formula & symmetry & functional & remark & dissociative adsorption barrier of gas-phase H$_2$O (MLIP, on MLIP-relaxed structures) [eV] \\
\hline
rhombohedral Ni$_{12}$Ge$_4$BTe$_7$(0001) surface & R3m & PET-MAD, on structures that it relaxed and DFT didn't & on the first side of (0001), with the saddle 0.51 eV below the gas & 0.00 \\
orthorhombic CsSc$_3$O$_5$(010) surface & Cmcm & PET-MAD, on structures that it relaxed and DFT didn't & on (010), with the saddle 0.16 eV below the gas & 0.00 \\